Simulation summary

formula & space group & case & functional & remark & result & expt. \\
\hline
Ca3Cd2P4 & C2/m, #12 & - & SevenNet-0 (machine-learned potential) & - & incompressibility 54 GPa & - \\
AgCd2GaSeS3 & Cm & - & hybrid DFT (HSE06) & - & calculated band gap 1.94 eV & - \\
Pt2CdAl & P4/mmm, #123 & - & MN15-L & doubtful & Fermi velocity averaged over the Fermi surface 7.071 10⁵ m/s & - \\
Cs2SrZn2Se4 & C2/m, #12 & - & DFT (r2SCAN) & - & static relative permittivity 9.6 & - \\
ScBiSb2Se2Te4 & Pm & - & M06-SX & doubtful: it includes the strain energy of another functional's geometry & mixing energy relative to ScSb3Se2Te4 and ScBi3Se2Te4 in the Pm structure 1.732 meV/atom & - \\
GaAl3As4 & P-43m & - & hybrid DFT (HSE06) & - & calculated band gap 1.92 eV & Ga0.25Al0.75As (alloy, F-43m): band gap 2.0 eV (300 K, indirect, Schottky barrier photoresponse) \\
SrNi2Si & R-3m, #166 & - & PET-OMat-S (machine-learned potential) & - & E_form -0.49 eV per atom & - \\
Li4OBr2 & I4/mmm, #139 & under uniaxial strain of +1.5% in the [110] direction & DD-RSH-CAM & - & calculated minimum direct band gap 7.807 eV & - \\
Ba6HfO8 & Fm-3m & at 1 GPa & DFT (r2SCAN) & - & cell parameter a 10.72 angstrom; calculated density 6.097 g/cm3; average nearest-neighbor distance 2.428 angstrom; distance from barium to the closest atom in its first coordination shell 2.680 angstrom; largest Ba–ligand distance in the first coordination shell 2.733 angstrom; volumetric strain -1.179 % & - \\
Hf2NiAl3 & R-3m, #166 & - & DFT (LDA) & - & E_form -0.55 eV per atom & - \\
MgTiN2 & R-3m, #166 & - & hybrid DFT (HSE06) & - & calculated minimum direct band gap 2.586 eV & - \\
CdZn7Se2Te6 & Pmm2, #25 & -0.8% biaxial strain parallel to (010) & DFT (r2SCAN) & - & cell parameter a 4.251 angstrom; b 8.636 angstrom; lattice constant c 12.00 angstrom; calculated density 5.631 g/cm3; average nearest-neighbor distance 2.587 angstrom; distance from cadmium to the closest atom in its first coordination shell 2.773 angstrom & - \\